First-principles data

Calculations on BaSrBi2O2S3 (space group Cm) with HSE yield a formation enthalpy of -1.58 eV per atom.